transition state of the gas-phase ligand exchange Ta(N(CH3)2)5 + BH3 → TaH(N(CH3)2)4 + BH2N(CH3)2, elementary reaction 2 of 2 in the spin-singlet route | ωB97X-D3(BJ) | separation of the boron and nitrogen atoms between which the reaction forms a bond 1.42 Å | Mayer bond order for the boron–nitrogen bond established in the course of the reaction 1.26